DFT results

We ran rev-vdW-DF2 on Sn2Si2Ge (R3m) and found that its electronic density of states near the Fermi level (within about 0.4 eV) is 0.086 states/eV per atom and its alloy formation enthalpy from the R3m parent compounds Sn2Si3 and Sn2Ge3 is 14.22 meV per atom.
We ran PBEsol on TiNbCuAl3 (R3m, rhombohedral) and found that its electronic density of states near the Fermi level (within about 0.4 eV) is 0.666 states/eV per atom, its ω_max(Γ) of the simulation cell is 543.4 cm-1 and its alloy formation enthalpy from the R-3m parent compounds Nb2CuAl3 and Ti2CuAl3 is 4.751 meV per atom.
When Ca3LaFe4C4 (I4mm, tetragonal) is calculated with PBEsol+SOC, the electronic density of states near the Fermi level (within about 0.4 eV) is 0.768 states/eV per atom.
We ran TM on BaAl3Si (I4mm, tetragonal) and found that its electronic density of states near the Fermi level (within about 0.4 eV) is 0.381 states/eV per atom.
When WRu (P-1, triclinic) is calculated with r2SCAN-L, the electronic density of states near the Fermi level (within about 0.4 eV) is 0.781 states/eV per atom.
We ran LDA on Al4AsS3 (I4/mmm, tetragonal) and found that its electronic density of states near the Fermi level (within about 0.4 eV) is 0.306 states/eV per atom.
We ran r2SCAN+SOC on CoFe2Cu2 (P2/m, monoclinic) and found that its electronic density of states near the Fermi level (within about 0.4 eV) is 0.625 states/eV per atom, its largest local spin magnetic moment μ_spin is 2.869 Bohr magnetons and its maximum absolute local orbital moment is 0.074 Bohr magnetons.
When HfPdSi (P-6m2, hexagonal) is calculated with PBEsol, the electronic density of states near the Fermi level (within about 0.4 eV) is 0.389 states/eV per atom, the VRH shear modulus G is 82.16 GPa, the polycrystalline Young's modulus (Hill) is 213.4 GPa, the elastic tensor component C11 is 319.8 GPa, the elastic tensor component C12 is 150.4 GPa and the elastic tensor component C13 is 121.1 GPa.
We ran optB88-vdW on CuNiAgIn2 (Cm, monoclinic) and found that its electronic density of states near the Fermi level (within about 0.4 eV) is 0.425 states/eV per atom.
We ran PBEsol on Mo2GeSi3 (P4/nmm, tetragonal) and found that its electronic density of states near the Fermi level (within about 0.4 eV) is 0.145 states/eV per atom, its VRH shear modulus G is 181.4 GPa, its polycrystalline Young's modulus (Hill) is 422.2 GPa, its elastic tensor component C11 is 453.8 GPa, its elastic tensor component C12 is 61.45 GPa and its elastic tensor component C13 is 93.78 GPa.
We ran GAM on Ba4Pd4Te3Se (Imm2, orthorhombic) and found that its electronic density of states near the Fermi level (within about 0.4 eV) is 0.062 states/eV per atom and its alloy formation enthalpy from the P63/mmc parent compounds BaPdTe and BaPdSe is 4.389 meV per atom.
We ran optB86b-vdW on Ba2Ga3Si (P6/mmm, hexagonal) (-3% (11-20) biaxial strain) and found that its electronic density of states near the Fermi level (within about 0.4 eV) is 0.507 states/eV per atom.